hydroxylated m-HfO$_{2}$(-111) with 2.3 terminal and 2.3 bridging OH groups per nm², band of the bend of OH bonded to Hf (one mode per cell) at the reacting site before the step O-H* + HfCl4 → O-HfCl3* + HCl, 1.3 nm² surface cell | GGA-PBEsol (remark: not checked against measurements; rough, from few k-points) | infrared intensity (per cell, summed over both in-plane directions): 150 km/mol
amorphous InGaZnO$_{4}$ surface model (OH coverage = 6.9 nm⁻²), band of the bend of OH bonded to Ga and In (the 2nd highest in wavenumber of 3 such; one mode per cell), 1.2 nm² surface cell | GGA-PBEsol (remark: not checked against measurements; one small patch, and a learned potential made the glass; rough, from few k-points) | infrared intensity (per cell, summed over both in-plane directions): 130 km/mol
clean (2 × 1) Si(001) surface, band of the symmetric Si-H stretch of SiH3 bonded to Sn (one mode per cell) at the reacting site after the step SiH4(g) → SiH3* + H* (at the two atoms of one dimer (bare Si and bare Sn)), 2.4 nm² surface cell | r2SCAN+rVV10 (remark: not checked against measurements; this method's intensities are noisy on Si and Ge, and weak ones by twofold or more; the product may have lower forms) | infrared intensity (per cell, field normal to the surface): 8.2 km/mol
(101) surface of low cristobalite (SiO$_{2}$) carrying 2.4 Me3SiO and 2.4 OH groups per nm², band of the O-H stretch of OH bonded to Si (3 modes per cell), 1.6 nm² surface cell | rev-vdW-DF2 (remark: not checked against measurements; one of several forms of this termination) | infrared intensity (per cell, field normal to the surface): 13 km/mol
clean Cu(111), band of the C-C stretch of CH bonded to two C (mixed with the bend of CH bonded to two C; the highest in wavenumber of 3 such; 2 modes per cell) at the reacting site after the step aniline → NHPh* + H* (aniline dissociates at a bond to H), 0.9 nm² surface cell | GGA-PBEsol (remark: not checked against measurements; the product may have lower forms) | infrared intensity (per cell, field normal to the surface): 1.8 km/mol
amorphous Si3N4 with 4.3 NH2 and 4.3 NH per nm², band of the scissor of NH2 bonded to Si (5 modes per cell), 1.2 nm² cell | GGA-PBEsol (remark: not checked against measurements; one small patch, and a learned potential made the glass; rough, from few k-points) | infrared intensity (per cell, summed over both in-plane directions): 110 km/mol
hydroxylated α-Al2O3(0001), with 15.3 bridging OH per nm², band of the O-H stretch of hydrogen-bonded OH bonded to two Al (the higher in wavenumber of 2 such; 2 modes per cell) at the reacting site after the step O-H* + O-MoF5* → (O)2MoF4* + HF (earlier: MoF6 binds at O-H and loses F as HF), 1.4 nm² cell | r2SCAN+rVV10 (remark: not checked against measurements; the product may have lower forms) | infrared intensity (per cell, field normal to the surface): 53 km/mol
H-covered 4H-SiC(000-1) with bilayer steps, band of the bend of SiH bonded to three C (4 modes per cell) at the reacting site before the step H* + H* → H2(g) (at two neighbouring atoms of a step's edge (Si-H and Si-H); with very narrow terraces), 2.6 nm² cell | GGA-PBEsol (remark: not checked against measurements; less sure, as it couples to atoms that were held; rough, from few k-points) | infrared intensity (per cell, summed over both in-plane directions): 820 km/mol